DFT results

Si: silicon with 1 B added and 3 Si removed, in charge state −2, structure 1c87d4 by PBEsol → ΔE vs. initial structure -1.32 eV
rhombohedral ordered AgBr0.5Cl0.5 (space group R-3m) by r2SCAN+rVV10 → E_form -0.6 eV/atom